DFT results

Task: estimate the harmonic transition-state theory on optB88-vdW//rev-vdW-DF2 result for the elementary step N2H4* → NH2NH* + H* on the Rh(111) surface precovered by 2.5 Me-amd nm⁻² (1.57 nm² cell, Me-amd: N,N'-dimethylacetamidinate) (remark: the same calculation in rev-vdW-DF2 missed its lab check on clean surfaces' barriers; any barrier to entering the layer is left out).
Answer: common logarithm of the reaction probability per surface collision from the gas phase at 300 °C, layer blocking not included 0.0